First-principles data

β-Si3N4(0001) with 6.0 NH2 and 6.0 NH per nm², band of the symmetric N-H stretch of weakly hydrogen-bonded NH2 bonded to Si (2 modes per cell) at the reacting site before the step N-H* + SiMe3Cl → N-SiMe2Cl* + CH4, 1.5 nm² cell | HSE06-D3(BJ) (remark: such values missed their lab check in r2SCAN+rVV10) | intensity-weighted harmonic frequency ΣI_iω_i/ΣI_i: 3549 cm^-1
H3PO4-assisted hydrolysis of the Si–N bond in the silicon nitride cluster model Si(NHSiH3)F2-NHSiH3 in aqueous solution, 3 additional explicit water molecules, 1 M etchant, associative mechanism | LC-ωPBE-D3(BJ)/SMD//B3LYP-D4 (remark: this method missed its lab check) | Gibbs energy of the seventh transition state relative to the separated reactants (H transfer, 25 °C): 21.1 kJ/mol | relative Gibbs energy of adduct IM7 at 25 °C (separated reactants = 0): -1.5 kJ mol⁻¹ | Gibbs energy of the eighth transition state relative to the separated reactants (Si-N breaks, 25 °C): 28.2 kJ/mol | ΔG of the product complex vs. separated reactants (25 °C): -36.7 kJ mol⁻¹
reaction Rh(C2H4)2(acac)* → Rh(CH3C(O)CHC(CH2)O)(C2H4)2* + H* on Rh(111) precovered with 23.5 B per nm², 1.57 nm² cell, acac: acetylacetonate | harmonic transition-state theory on r2SCAN+rVV10//rev-vdW-DF2 (remark: the same calculation in rev-vdW-DF2 missed its lab check on clean surfaces' barriers; the layer has a lower arrangement that the search missed; the search may have missed a lower arrangement of the layer; the slab's lower magnetic state isn't used) | common logarithm of the reaction probability per molecule striking the surface from the gas at 300 °C: -0.1
Si2ON2 (Cmc21), Ru on Si's site | DD-RSH-CAM | photoluminescence linewidth at 300 K for recombination of a valence-band hole with the defect in charge state -1: 0.81 eV
gallium zinc oxide (amorphous, 2 Ga per 1 Zn), O atom (of a hydroxyl; neighbours Ga at 1.89 Å (which has 4 O), Ga at 1.89 Å (4 O); H at 1.048 Å; 1.05 Å from the defect) at interstitial H (charge +1; as a hydroxyl; nearest metals Ga at 2.2 Å, Ga at 2.3 Å, Ga at 2.6 Å, Ga at 2.8 Å and Ga at 3.4 Å) | HSE06 on r2SCAN geometries (remark: such values missed their lab check; a learned potential made the glass) | oxygen-17 quadrupolar coupling C_Q: 6.58 MHz | EFG asymmetry parameter η: 0.23
the gas-phase dissociation tBuCl → CH3CCl(CH2)CH3 + H, parent molecule: tert-butyl chloride | PBE0-D3(BJ)//ωB97X-D3(BJ) (remark: not checked against measurements) | bond dissociation energy (BDE) at 0 K: 4.14 eV
TiSi2 (Fddd, #70), oxygen trapped by the silicon vacancy, 1 Si and 2 Ti around the O atom, energy to form the vacancy counted, O2 gas as the O source, removed Si placed in a pure Si reservoir | PBEsol on rescaled r2SCAN geometries (remark: not checked against measurements) | dissolution energy neglecting zero-point vibrations: -0.14 eV | energy of solution corrected for zero-point vibrations using r2SCAN frequencies: -0.11 eV
bare Co(0001) surface, surface Co atom (bonded to 9 Co, and to O of the adsorbate; 0.1 Å above the adsorbate-free surface's top heavy atom; one of 2 alike) beside intact adsorbed MeCHO, 1.19 nm⁻² coverage | r2SCAN+rVV10 | shortest Co–Co bond length: 2.42 angstrom | longest Co–Co bond length: 2.56 angstrom | Co(surface)-O(adsorbate) bond distance: 2.02 angstrom
an extra Sb atom in amorphous Al2O3, charge +1, Fermi level at mid-gap, mean over cells' lowest sites | PBEsol on r2SCAN geometries (remark: not checked against measurements; a learned potential made the glass) | E_sol vs. bulk Sb: 2.46 eV | solution energy relative to a free Sb atom: -0.64 eV
the gas-phase dissociation WF6(NHMe2)⁺ (in loosely held pieces) → WF6 + HNMe2⁺ | ωB97M-V//ωB97X-D3(BJ) (remark: not checked against measurements) | E_diss at 0 K: 0.28 eV
CH3O adlayer on the N/Ti-terminated TiN(100) surface, A = 1.07 nm² | optB88-vdW//rev-vdW-DF2 (remark: not checked against measurements; the surface itself rearranges; a forced packing, past saturation) | integral formation energy per adsorbate at 12.1 nm⁻² coverage, vs. CH4(g), H2O(g) and H2(g): 0.59 eV
Si dangling orbital (•Si≡Ge2Si) in the near-interface region of HfO2/SiO2 on (001)-oriented Si0.75Ge0.25 strained to the Si lattice, 0.6 Å into the Si0.75Ge0.25 from interface 4, the lower (001) face of Si0.75Ge0.25 against SiO2, total charge 0, reaction: Si-H + NH3 → Si-NH2 + H2 | DFT-HSE06 (remark: one path at one site in one model; the bonds that change differ from those named; an end point may not be fully relaxed; more than one step, with one saddle converged; not checked against measurements) | forward barrier height: 1.17 eV